DFT results

| Crystal | Case | Functional | Ta 5d character of the excess-electron orbital in the relaxed anion [%] | Ta 6s character of the excess-electron orbital in the relaxed anion [%] | Added-electron orbital character not attributable to occupied free-atom shells (geometry-optimized anion) [%] |
|---|---|---|---|---|---|
| gaseous Ta(NtBu)(NH2) | name: amido(tert-butylimido)tantalum | ωB97M-V//ωB97X-D3(BJ) | 80 | 10 | 5 |